First-principles data

## Mg₉Te₂SeC₉ (P-62m)
SevenNet-l3i5 (machine-learned potential) results
frequency of the lowest Γ-point optical mode (negative values denote imaginary frequencies): -130.8 cm⁻¹

## Sr₄N₂FCl (R-3m)
PET-MAD-S 1.6 (machine-learned potential) results
frequency of the lowest Γ-point optical mode (negative values denote imaginary frequencies): 44.46 cm⁻¹

## Lu₆Te₂S (C2/m)
MS0 results
DOS within ~0.2 eV of E_F: 1.028 states/eV per atom

## C₆H₂F₄O₂ (P2₁/c)
r2SCANh results
computed band gap: 4.09 eV

## GaAsO₃ (R3m)
r2SCAN+D3(BJ) results
total (electronic + ionic) dielectric constant: 9.1

## C₂₄H₁₂Cl₄N₄O₂S₈ (P-1), at 2 GPa
HSE06+D3(BJ) results
computed band gap: 0.00 eV

## HfTa₂S₂Se₄ (P3m1), under biaxial strain of +4.5% in the (0001) plane, other dimensions fixed
HSE06+D3(BJ) results
computed band gap: 0.00 eV

## AlGaNAs (Pmm2), Pmm2 configuration, 67% heteroatomic pairs
HSEsol results
DOS within ~0.4 eV of E_F: 0.073 states/eV per atom